Calculated properties

crystal & space group & case & method & mean density of states in a window of roughly ±0.4 eV centred on E$_{F}$ [states/eV per atom] \\
\hline
B2 PdAl & Pm-3m & Mn substituting for Pd, 1 in 16 & r²SCAN-L & 0.363 \\